Calculated properties

- AlN, nearest-neighbor $\mathrm{Y_{Al}}$–$\mathrm{H_{i}}$ pair, charge -1, atom: Al with 1 H at 1.76 Å and 4 N at 1.88 to 1.96 Å, 1.8 Å from the defect: r2SCAN meta-GGA ground-state Bader charge of Al 2.41 e, change in Al Bader charge relative to the perfect crystal 0.01 e
- clean Al(111), surface Al atom (bonded to 9 Al, and to Ta of the adsorbate; 0.1 Å below the adsorbate-free surface's top heavy atom; one of 2 alike) beside the adsorbed product of the step TaCl5 → TaCl4* + Cl*, adsorbed at a surface density of 0.91 × 10¹⁴ per cm²: r²SCAN on r²SCAN+rVV10 geometries (remark: the product may have lower forms) ground-state Bader charge of Al 0.28 e, Q$_{Bader}$ of Al (final state, incl. core-hole charge) -1.50 e